Calculated properties

PET-OMAD-S (machine-learned potential) gives Cs2RbSn3I9 (space group P-3m1) an enthalpy of formation of -1.05 eV/atom. r2SCAN+D4 predicts that a free-standing 2D crystal of Tl2O (thallium(I) oxide) (space group R-3m) (thickness 1 layer) has an enthalpy of formation of -0.64 eV/atom. DFT (r2SCAN) predicts that YNi2Ge2 (space group I4/mmm) has an enthalpy of formation of -0.72 eV/atom. DFT (LDA) gives Li2La2Ge3 (space group Cmcm) (remark: doubtful: it includes the strain energy of another functional's geometry) an enthalpy of formation of -0.77 eV/atom. DFT (LDA) gives SnGe2Si3C6 (space group P-62m) an enthalpy of formation of 0.78 eV/atom. DFT-PBEsol gives CoAu3Cu2Sn6 (space group P-3m1) an enthalpy of formation of -0.13 eV/atom. DFT (r2SCAN) predicts that In4GaAs5 (space group Imm2) has an enthalpy of formation of -0.40 eV/atom. In experiments on ZnO (P63mc), the formation enthalpy is -83.7 kcal/mol (zincite, 298 K). PBE+rVV10L predicts that wurtzite zinc oxide (space group P63mc) (remark: doubtful: it includes the strain energy of another functional's geometry) has an enthalpy of formation of -1.47 eV/atom. Experiment gives SiC (P63mc) a formation enthalpy of -66.6 kJ/mol (4H). DFT (LDA) gives 4H-SiC (space group P63mc) (remark: doubtful: it includes the strain energy of another functional's geometry) an enthalpy of formation of -0.24 eV/atom. DFT (LDA) gives a free-standing 2D crystal of MnBi2Se2Te2 (space group R-3m) (thickness 1 layer) (remark: doubtful: it includes the strain energy of another functional's geometry) an enthalpy of formation of -0.16 eV/atom. rSCAN gives SnSi2S3O3 (space group P1) (remark: doubtful: it includes the strain energy of another functional's geometry) an enthalpy of formation of -1.47 eV/atom. PBE+D3 gives SiGeO4 (space group I41md) (remark: doubtful: it includes the strain energy of another functional's geometry) an enthalpy of formation of -2.12 eV/atom. DFT-PBEsol predicts that Ca4GeN4 (space group P21/c) has an enthalpy of formation of -0.93 eV/atom. DFT-PBEsol predicts that Ti2Ta2NbVC6 (space group Amm2) has an enthalpy of formation of -0.73 eV/atom. DFT-PBE predicts that a free-standing 2D crystal of HfZrP2ICl (remark: doubtful: it includes the strain energy of another functional's geometry) has an enthalpy of formation of -1.01 eV/atom. AM05 predicts that Ir3Te2Se4 (space group Cm) (remark: doubtful: it includes the strain energy of another functional's geometry) has an enthalpy of formation of -0.28 eV/atom.